Crystal  Case  Method  Remark  Equilibrium coverage (200 °C, under 10 Pa of H2) [per nm²]  Equilibrium coverage (300 °C, under 10 Pa of H2) [per nm²]  Equilibrium coverage (400 °C, under 10 Pa of H2) [per nm²]
adsorbed layer of atomic hydrogen on NiSi(010) (Ni/Si-terminated, cell axes b < a < c)  1.16 nm² of surface per periodic cell  harmonic free energies on RPBE//rev-vdW-DF2  not checked against measurements; rough, and ignores reactions  0.0  0.0  0.0